Simulation summary

| crystal | symmetry | case | theory | remark | surface energy [J/m2] |
|---|---|---|---|---|---|
| In3BrCl3 | R3c | (0001) surface | r²SCAN+rVV10 | perhaps lowered by a distortion | 0.18 |
| Ba2 O8 Pb3 | C2/m | (22-1) surface | r2SCAN | - | 0.73 |